Simulation summary

Within RPBE-D3//r2SCAN+rVV10, aniline adsorbed on bare Ge(111), with adatoms and rest atoms (2×2) (coverage 0.60 per nm², intact) (remark: the same calculation in r2SCAN+rVV10 missed its lab check; a bond of the surface opens) is found to have an adsorption energy, negative when adsorption is favourable of -0.62 eV.

the F-for-O substitution in amorphous In-Zn oxide with 1 In to every 1 Zn (first shell of the O site before the defect is introduced: Zn at 1.96 Å, In at 2.02 and 2.14 Å) was studied in HSE06 (relaxed in HSE06) (remark: a learned potential made the glass; not checked against measurements; one site in one model), where its Fermi level, counted upwards from the conduction band minimum, at which the ion takes two electrons and parts into a neutral O vacancy and a distant ion (charge +1) equals 0.78 eV.

Within LAK + Landauer transport, Si at the Σ11 (332)[1-10] symmetric tilt grain boundary in fcc Cu (substituting for Cu, 0.83 solute atoms per nm²) (remark: the same calculation in r2SCAN missed its lab check on pure metals' clean boundaries; may not be converged) is found to have a solute contribution to the specific grain boundary resistance of 0.023 fΩ m², an area-specific resistance of 0.210 fΩ m², an average probability of electron reflection of 19.0 % and an area-normalized Landauer conductance of 0.9070 ×10¹⁵ S/m².

An O atom (bonded to 3 Ga; 3.08 Å from the defect) (the lower in coupling of 2 such) at interstitial H (charge -1; as a hydroxyl; nearest metals Ga at 2.4 Å, Ga at 2.6 Å, Ga at 2.6 Å, Ga at 2.7 Å and Ga at 2.8 Å) in Ga2O3 in the amorphous phase was studied in DFT-r2SCAN (remark: such values missed their lab check; a learned potential made the glass; metals trap two of the electrons; includes a lasting rearrangement of the glass), where its ¹⁷O quadrupole coupling constant (C_Q) equals 4.09 MHz and its EFG tensor asymmetry equals 0.35.

Within DFT-HSE06, a Bi–Se defect pair (BiSi–SeSi) in diamond cubic silicon (spin state with total moment 0 μB for defect charge +1 and 1 μB for defect charge 0) (remark: it has rearranged away from the named sites) is found to have a configuration-coordinate difference ΔQ between the q = +1 and q = 0 equilibrium geometries of 0.88 amu^½ Å and a maximum atomic displacement between charge states +1 and 0 of 0.08 Å.

Within ωB97X-D3(BJ), gaseous Y(NMe2)3⁻ (doublet, anion of: tris(dimethylamido)yttrium) is found to have a charge on the Y atom from Hirshfeld population analysis (HPA) of 0.22 e, a Hirshfeld charge q(NMe2) of each dimethylamido ligand of -0.41 e, a Hirshfeld spin density on Y of 0.85 and a Hirshfeld spin population on each NMe2 ligand of 0.05.

Within RPBE on rescaled r2SCAN geometries, a free-standing (100) nanofilm (thickness 1.95 nm) of titanium monosilicide (TiSi) (Pnma, #62) (24-atomic-layer slab, Ti-terminated on both sides, unrelaxed spacing of 0.86 Å to the subsurface Si layer) (remark: not checked against measurements) is found to have a per-atom excess energy E_exc vs. bulk (0 K) of 0.205 eV/atom and an excess energy per unit nominal surface area at 0 K of 2.13 J/m².

Within PBEsol (partly with r2SCAN force constants) + T-matrix and Boltzmann transport, H at an interstitial site (H(i)) in zinc-blende aluminum phosphide (q = -1, n_def = 1 × 10²⁰ cm⁻³, no scattering by free carriers) (remark: the same calculation in r2SCAN missed its lab check on dopants that give free carriers; the defect's scattering is probably a little low; rough, as an atom is too loosely held to be harmonic) is found to have a relative lowering of the 300 K lattice thermal conductivity of 54 % and an extra thermal resistivity at T = 300 K of 14 m K/kW.

Within DFT-r2SCAN, a Zn atom (bonded to 5 O; 2.81 Å from the defect) at interstitial H (charge +1; as a hydroxyl; nearest metals Zn at 2.4 Å, Zn at 2.6 Å, Zn at 2.8 Å, Ga at 2.9 Å and In at 3.0 Å) in a-InGaZnO (In:Ga:Zn = 1:1:2) (remark: not checked against measurements; a learned potential made the glass; includes a lasting rearrangement of the glass; without the cell's charged background, about 0.2 eV higher per unit of positive charge; with the core hole its sign may differ) is found to have a Zn 1s XPS binding energy shift (initial-state approximation) referenced to the mean of all Zn sites in the defect-free film of 0.27 eV and an initial-state contribution to the Zn 1s binding energy shift, referenced to the same atom with no defect present of -0.14 eV.

aluminum and molybdenum co-doped HfO2, monoclinic P21/c polymorph, 12.5% and 6.25% of cation sites respectively (fully relaxed, single Hf26Al4Mo2O64 SQS) was studied in r2SCAN+rVV10, where its effective coordination number of Al equals 4.9, its average bond distance of Al to its bonded neighbors equals 1.898 Å, its effective coordination number of Hf equals 6.5, its average bond distance of Hf to its bonded neighbors equals 2.112 Å, its effective coordination number of Mo equals 5.2 and its average bond distance of Mo to its bonded neighbors equals 1.905 Å.

Mn on Hf's site in HfSiO4 (I41/amd) (charge +1, spin 2, about Cs symmetry, nucleus: Hf with 8 O at 2.06 to 2.38 Å, 3.9 Å from the atom with the most spin) was studied in DD-PBE0 on HSE06 geometries (remark: the ground state is unsure), where its net unpaired spin inside the atomic Voronoi polyhedron equals -0.009 electrons.

An O atom (bonded to 1 Ga and 3 Zn; 3.26 Å from the defect) at interstitial H (charge +1; as a hydroxyl; nearest metals In at 2.7 Å, In at 2.8 Å, Zn at 2.8 Å, Zn at 2.8 Å and Ga at 3.1 Å) in a-InGaZnO (In:Ga:Zn = 2:1:3) was studied in DFT-r2SCAN (remark: not checked against measurements; a learned potential made the glass; includes a lasting rearrangement of the glass; without the cell's charged background, about 0.2 eV higher per unit of positive charge; with the core hole its sign may differ), where its O 1s XPS binding energy shift (initial-state approximation) referenced to the mean of all O sites in the defect-free film equals 0.28 eV and its initial-state contribution to the O 1s binding energy shift, referenced to the same atom with no defect present equals 0.07 eV.

Within DFT-r2SCAN, an O atom (neighbours Ga at 1.88 Å (which has 3 O), Ga at 1.92 Å (5 O), Zn at 1.99 Å (4 O); 1.79 Å from the defect) at an O vacancy with one H 4.0 Å away (charge -1; as H on metal; the missing O was bonded to 2 Ga and 2 Zn; the metals nearest to the vacant site are Ga at 1.3 Å, Zn at 1.8 Å, Zn at 2.1 Å, Zn at 3.2 Å and Zn at 3.4 Å) in amorphous Ga-Zn oxide (Ga:Zn = 1:1) (remark: such values missed their lab check; a learned potential made the glass; metals trap two of the electrons; the sign means little, as η is near 1) is found to have a ¹⁷O quadrupole coupling constant (C_Q) of 4.29 MHz and an EFG tensor asymmetry of 0.92.

Within r2SCAN+SOC + Boltzmann transport, LuCu2 intermetallic (Imma, #74) (remark: the same calculation in r2SCAN missed its lab check) is found to have a phonon-limited electrical resistivity along a at 295 K of 13.3 μΩ-cm, an electron-phonon resistivity at 295 K along [010] of 22.4 μΩ-cm, a phonon-limited electrical resistivity along c at 295 K of 28.3 μΩ-cm and a ρ_ph,avg at 295 K (average over directions) of 19.3 μΩ-cm.

A Be–Sn defect pair (BeGa–SnGa) in zinc-blende gallium arsenide (charge 0, Cs symmetry, local vibrational mode: the 3rd highest of 3) was studied in PBEsol at r2SCAN's lattice, where its harmonic wavenumber for a supercell of 64 lattice sites with single-k-point sampling equals 452 1/cm.

Within TASK on r2SCAN geometries, GaAlAs2 (P-4m2) with Si on 6.25% of the As sites (1.4×10²¹ cm⁻³) (ordered alloy, periodic array of neutral dopants, at the undoped r2SCAN lattice, no spin-orbit coupling) (remark: not checked against measurements) is found to have a Fermi velocity relative to that of the undoped band, corrected for supercell zone folding of 1.02, a spectral weight retained by the unfolded band at E_F of 71 %, a Si-derived fraction of the band at the Fermi level E_F of 12 % and a replaced-atom character of the undoped band at the Fermi surface of 4.9 %.

A La–P defect pair (LaZr–PSi) in zircon (ZrSiO4) (charge 0, atom: O with 1 P at 1.53 Å, 1 Zr at 2.26 Å and 1 La at 2.51 Å, 1.5 Å from the defect) was studied in HSE06 ΔSCF on r2SCAN geometries (remark: such values missed their lab check), where its binding-energy shift of the O 1s photoemission peak from its position in the defect-free material equals 0.87 eV.

Within DD-PBE0 on HSE06 geometries, a Mg–P defect pair (MgSi–PSi) in beta-silicon nitride (charge 0, spin 1/2, about C1 symmetry, nucleus: Si with 4 N at 1.72 to 1.74 Å, 1.74 Å from the atom with the most spin, mean of 2 alike) (remark: the isotropic part lacks core polarization) is found to have a ²⁹Si isotropic hyperfine coupling constant of 28.6 MHz and a silicon-29 dipolar hyperfine coupling constant (A∥ − A_iso)/2 of 0.31 MHz.

An O atom (bonded to 2 In, 1 Ga and 1 Zn; to 1 In, 1 Ga and 1 Zn without the defect; 3.53 Å from the defect) at an O vacancy (charge 0; the missing O was bonded to 1 In, 1 Ga and 1 Zn; nearest metals Zn at 1.6 Å, Ga at 1.6 Å, In at 2.2 Å, Ga at 3.2 Å and Ga at 3.7 Å) in a-InGaZnO (In:Ga:Zn = 3:2:1) was studied in LAK on r2SCAN geometries (remark: such values missed their lab check; a learned potential made the glass), where its ¹⁷O quadrupole coupling constant (C_Q) equals -3.12 MHz.

A Be substitutional (BeC) in diamond (carbon) (charge -1, spin 1/2, about C3v symmetry, nucleus: C with 3 C at 1.50 to 1.53 Å and 1 Be at 1.63 Å, 2.72 Å from the atom with the most spin, mean of 3 alike) was studied in r2SCAN on HSE06 geometries (remark: in a test radical the isotropic part was over 25% off the all-electron value), where its ¹³C Fermi contact term a equals 12.3 MHz and its axial component b of the carbon-13 hyperfine tensor (A∥ = a + 2b) equals 5.99 MHz.

Within HSE06//r2SCAN+rVV10, a rearranged form of fluorinated α-Al2O3(1-102), with terminal F and bridging F, after replacing 1.6 O per nm² by 2 F each (1.22 nm² slab cell) (remark: a rebuilt layer, which a real surface needn't reach) is found to have an E_v of the slab's upper half relative to E_vac of -10.28 eV and a LUMO level of the upper half of the slab relative to vacuum of -2.71 eV.

Within PBEsol ΔSCF on r2SCAN+rVV10 geometries, a C atom (in C10H9Co2O4; bonded to 2 C and 2 Co) of reacted dicobalt hexacarbonyl tert-butylacetylene (split into C10H9Co2O4 (on Ir), 2 × CO (on Ir) and H (on Ir)) on pristine Ir(111) (θ = 0.63 nm⁻²) (remark: its lab check passed, but had no case like this; other products may be lower) is found to have a C 1s core-level binding energy (CLBE, Fermi-level reference, aligned to one measured peak) of 283.70 eV.

Within RPBE on rescaled PBEsol geometries, the step along [1-10] on the (110) surface of Rh (Fm-3m) (unreconstructed, one layer high, from the vicinal (5 5 -1) surface with terraces 9.4 Å wide) (remark: rough, as it depends on the slab's thickness; such dipoles came out smaller than the few measured ones) is found to have a dipole moment per step-edge period μ_step (positive for a work function decrease) of -0.062 D.

Within HSE06+D3(BJ), an O dangling bond (backed by two Al) with Cl in place of the O near the interface of amorphous Al2O3 on monolayer MoS2 (2.0 Å from interface 2 on the amorphous Al2O3 side) (remark: one site in one model; shallow levels aren't counted) is found to have an energetically favored charge state across the whole bandgap of monolayer (ML) MoS2 of 0.00 e.